First-principles data

[MACE-MPA-0 (machine-learned potential)] PtNi2Zn (space group #119) (remark: without LO-TO splitting): highest Γ-point phonon frequency = 228 cm-1
[rigid-ion Morse (force field)] LiFeSn2O6 (space group #146) (remark: not the ground state; without LO-TO splitting): highest Γ-point phonon frequency = 790 cm-1
[PET-MAD-S 1.6 (machine-learned potential)] AgCu2Al2 (space group #156) (remark: without LO-TO splitting): highest Γ-point phonon frequency = 343 cm-1
[HSE06] chalcopyrite MgSiAs2 (space group I-42d), +3% biaxial strain in the (001) plane (remark: without LO-TO splitting): highest Γ-point phonon frequency = 400 cm-1
[MACE-MPA-0 (machine-learned potential)] SiGe7 (space group P-4m2) (remark: without LO-TO splitting): highest Γ-point phonon frequency = 345 cm-1
[PBEsol] LaHS2 (space group #11), uniaxial strain ∥ [100]: -2% (remark: without LO-TO splitting): highest Γ-point phonon frequency = 2557 cm-1
[rVV10] TeSbI (space group #156) (remark: without LO-TO splitting): highest Γ-point phonon frequency = 167 cm-1
[vdW-DF] TaMn (space group #221) (remark: without LO-TO splitting): highest Γ-point phonon frequency = 211 cm-1